Computed values

An In atom (bonded to 5 O at 2.05 to 2.33 Å) in amorphous phase of In-Ga-Zn-O with 3:1:2 cation stoichiometry (defect-free, melt-quenched sample 5) was studied in HSE06 on r2SCAN geometries (remark: such values missed their lab check, which had only other elements; a learned potential made the glass), where its ¹¹⁵In nuclear quadrupole coupling constant (C_Q) equals 287 MHz. An In atom (bonded to 6 O; 2.72 Å from the defect) at interstitial H (charge -1; as a hydroxyl; nearest metals In at 2.4 Å, In at 2.7 Å, In at 2.7 Å, In at 2.8 Å and In at 3.0 Å) in amorphous In-Ga-O with In:Ga = 1:2 was studied in HSE06 on r2SCAN geometries (remark: such values missed their lab check, which had only other elements; a learned potential made the glass; it may ionize in a larger cell; metals trap two of the electrons, and in HSE06 such forms are almost never as stable as charge +1; includes a lasting rearrangement of the glass), where its ¹¹⁵In nuclear quadrupole coupling constant (C_Q) equals -233 MHz.